Simulation summary

monoclinic CsPuP₂S₇ (P2₁/c)
functional: r²SCAN+rVV10
valence band edge splitting ΔEv between spin channels: 1.07 eV
opposite-spin conduction band edge above the CBM: 1.03 eV

CH6O8P2Pu (P21/c)
functional: r²SCAN+rVV10
valence band edge splitting ΔEv between spin channels: 0.62 eV
opposite-spin conduction band edge above the CBM: 0.95 eV

monoclinic Cs₃CeY₂Se₆ (C2/m)
functional: r²SCAN+rVV10
valence band edge splitting ΔEv between spin channels: 1.44 eV
opposite-spin conduction band edge above the CBM: 0.05 eV

Na2CrSbTe4 (P2/m)
functional: r²SCAN+rVV10
valence band edge splitting ΔEv between spin channels: 0.11 eV
opposite-spin conduction band edge above the CBM: 1.13 eV

monoclinic RbCeScCl₆ (C2/c)
functional: r²SCAN+U
valence band edge splitting ΔEv between spin channels: 4.61 eV
opposite-spin conduction band edge above the CBM: 0.57 eV

triclinic C₁₉H₁₄ClCuN₃O (P1̄)
functional: r²SCAN+rVV10
valence band edge splitting ΔEv between spin channels: 0.05 eV
opposite-spin conduction band edge above the CBM: 0.22 eV

CoFeAlO4 (P41)
functional: r²SCAN+U
valence band edge splitting ΔEv between spin channels: 0.25 eV
opposite-spin conduction band edge above the CBM: 1.00 eV

trigonal SrZnCoF₆ (P3̄1c)
functional: r²SCAN+U
valence band edge splitting ΔEv between spin channels: 0.83 eV
opposite-spin conduction band edge above the CBM: 0.19 eV

rhombohedral CoCr₂GeO₆ (R3)
functional: r²SCAN+U
valence band edge splitting ΔEv between spin channels: 0.48 eV
opposite-spin conduction band edge above the CBM: 0.79 eV

K2Sc2PuS6 (C2/m)
functional: r²SCAN+rVV10
valence band edge splitting ΔEv between spin channels: 0.60 eV
opposite-spin conduction band edge above the CBM: 1.01 eV

tetragonal CaMg₃₀CrO₃₂ (P4/mmm)
functional: r²SCAN+U
valence band edge splitting ΔEv between spin channels: 3.82 eV
opposite-spin conduction band edge above the CBM: 0.09 eV

trigonal Cs₃SrPu₂Br₉ (P3̄m1)
functional: r²SCAN+U
valence band edge splitting ΔEv between spin channels: 4.35 eV
opposite-spin conduction band edge above the CBM: 0.15 eV

trigonal NaMgVCl₆ (P3̄1c)
functional: r²SCAN+U
valence band edge splitting ΔEv between spin channels: 0.93 eV
opposite-spin conduction band edge above the CBM: 1.24 eV

Fr2RbAmCl6 (Fm-3m)
functional: r²SCAN+rVV10
valence band edge splitting ΔEv between spin channels: 1.86 eV
opposite-spin conduction band edge above the CBM: 2.55 eV

orthorhombic KCuPuS₃ (Cmcm)
functional: r2SCAN meta-GGA
valence band edge splitting ΔEv between spin channels: 0.44 eV
opposite-spin conduction band edge above the CBM: 1.32 eV

orthorhombic Rb₂CuF₄ (Cmce)
functional: r²SCAN+U
valence band edge splitting ΔEv between spin channels: 0.04 eV
opposite-spin conduction band edge above the CBM: 2.15 eV

monoclinic Rb₂KCeCl₆ (P2₁/c)
functional: r²SCAN+U
valence band edge splitting ΔEv between spin channels: 2.32 eV
opposite-spin conduction band edge above the CBM: 0.83 eV

monoclinic Fr₃PuF₇ (Cm)
functional: r²SCAN+U
valence band edge splitting ΔEv between spin channels: 1.12 eV
opposite-spin conduction band edge above the CBM: 0.92 eV

Li6V2OF11 (P1)
functional: r²SCAN+U
valence band edge splitting ΔEv between spin channels: 2.53 eV
opposite-spin conduction band edge above the CBM: 0.97 eV

cubic Ba₂EuNbO₆ (Fm3̄m)
functional: r2SCAN meta-GGA
valence band edge splitting ΔEv between spin channels: 0.79 eV
opposite-spin conduction band edge above the CBM: 2.32 eV

triclinic C₁₃H₁₃CuKN₂O₃S (P1̄)
functional: r²SCAN+rVV10
valence band edge splitting ΔEv between spin channels: 0.01 eV
opposite-spin conduction band edge above the CBM: 0.91 eV

perovskite CuSeO₃
functional: r2SCAN meta-GGA
valence band edge splitting ΔEv between spin channels: 0.19 eV
opposite-spin conduction band edge above the CBM: 3.17 eV

orthorhombic UAm₃O₇ (Cmcm)
functional: r²SCAN+U
valence band edge splitting ΔEv between spin channels: 2.68 eV
opposite-spin conduction band edge above the CBM: 1.15 eV

tetragonal Cs₂AcPu₂O₇ (I4/mmm)
functional: r²SCAN+U
valence band edge splitting ΔEv between spin channels: 1.33 eV
opposite-spin conduction band edge above the CBM: 1.64 eV